Simulation summary

At the strained cells' levels (r2SCAN, without spin-orbit coupling) level, LaGaH$_6$ (#148) (temperature: 300, bands: hse06, carriers: holes, doping: 19) shows a holes' deformation potential of 0.9 eV. At the strained cells' levels (r2SCAN, without spin-orbit coupling) level, ZnBe4S5 (Imm2) (temperature: 300, bands: hse06, carriers: holes, doping: 19) shows a holes' deformation potential of 3.3 eV. At the strained cells' levels (r2SCAN, without spin-orbit coupling) level, BeICl (#24) (temperature: 300, bands: hse06, carriers: holes, doping: 19) shows a holes' deformation potential of 1.0 eV. At the strained cells' levels (r2SCAN, without spin-orbit coupling) level, Sr$_3$BiN (#221) shows a holes' deformation potential of 2.6 eV. At the strained cells' levels (r2SCAN, without spin-orbit coupling) level, PdPt$_2$S$_6$ (#14) (temperature: 300, bands: hse06, carriers: holes, doping: 19) shows a holes' deformation potential of 1.2 eV. At the r2SCAN level, Sm2O2S (P-3m1) shows a holes' deformation potential of 3.6 eV and a mobility of holes at 300 K by AMSET along the second-best axis of 25 cm²/(V s). At the strained cells' levels (r2SCAN, without spin-orbit coupling) level, TeO$_2$ (#14) (temperature: 300, bands: hse06, carriers: holes, doping: 19) shows a holes' deformation potential of 1.4 eV. According to strained cells' levels (r2SCAN, without spin-orbit coupling), CuBr-IV (temperature: 300, bands: hse06, carriers: holes, doping: 19) has a holes' deformation potential of 1.1 eV. At the strained cells' levels (r2SCAN, without spin-orbit coupling) level, Li$_2$MgH$_4$ (#227) (temperature: 600, bands: hse06, carriers: holes, doping: 21) shows a holes' deformation potential of 2.5 eV. At the strained cells' levels (r2SCAN, without spin-orbit coupling) level, PdCl2 (C2/m) (temperature: 300, bands: hse06, carriers: holes, doping: 19) shows a holes' deformation potential of 1.1 eV. According to r2SCAN, InGa2AsP2 (Imm2) (temperature: 300, carriers: holes, doping: 19) has a holes' deformation potential of 3.4 eV and an electronic permittivity, as AMSET was given it of 10.2. At the r2SCAN level, Ga$_2$Al$_4$O$_9$ (#15) (temperature: 300, carriers: holes, doping: 19) shows a holes' deformation potential of 1.8 eV, an electronic permittivity, as AMSET was given it of 3.4, a static permittivity, as AMSET was given it of 11.4, a polar phonon's effective energy of 89 meV and a longitudinal modulus, as AMSET was given it of 437 GPa. According to strained cells' levels (r2SCAN, without spin-orbit coupling), GeSb$_2$I$_2$ (#166) (temperature: 300, bands: hse06, carriers: holes, doping: 19) has a holes' deformation potential of 2.1 eV. At the strained cells' levels (r2SCAN, without spin-orbit coupling) level, AuBI$_4$ (#112) (temperature: 300, bands: hse06, carriers: holes, doping: 19) shows a holes' deformation potential of 2.4 eV. According to strained cells' levels (r2SCAN, without spin-orbit coupling), Cs$_2$LiBiBr$_6$ (#164) (temperature: 300, bands: hse06, carriers: holes, doping: 19) has a holes' deformation potential of 0.7 eV. According to strained cells' levels (r2SCAN, without spin-orbit coupling), orthorhombic SiP2 (Pbam) (temperature: 300, bands: hse06, carriers: holes, doping: 19) has a holes' deformation potential of 2.2 eV.